DFT results

PBEsol predicts that a (100) thin film of Ta4WC5 (thickness ≈ 14 Å, indexed as {211} in the underlying cubic cell, V substituted for the outermost Ta) has a DOS within ~0.2 eV of E_F of 0.432 states/eV per atom, an electron spin polarization in an energy window around E_F of 11.97 % and a largest local spin magnetic moment μ_spin of 0.443 Bohr magnetons.
MACE-MPA-0 (machine-learned potential) predicts that a neutral Y monovacancy in K2YSbTe4 [P2/m] (32 atoms per supercell, pure elements as reference) has a defect formation enthalpy ΔH_f of 5.54 eV.
HSE06 predicts that the (100) facet of Ni2CuAl [I4/mmm] (film 5.6 angstroms in thickness) (remark: doubtful) has a WF of 4.49 eV.
SevenNet-0 (machine-learned potential) predicts that ordered ZrTe0.25Se0.75 [Pmm2] has a bulk modulus K of 94 GPa.
r²SCAN+D3(BJ) gives HfTi4S4Se6 [P3m1] an E_form of -1.44 eV per atom.
r2SCAN gives Y substituting for Ca in CaSnO3 [R-3] (1 in 8) a substitutional energy of 0.20 eV.
PBEsol gives the (001) facet of Ta2WO6 [P42/mnm] (film 16.9 angstroms in thickness) a WF of 3.51 eV.
HSE06 predicts that substitutional Ru on the Sn site in stannite-type Cu2HgSnSe4 (1 in every 5 substituted) (remark: doubtful: it includes the strain energy of another functional's geometry) has a substitutional energy of 1.47 eV.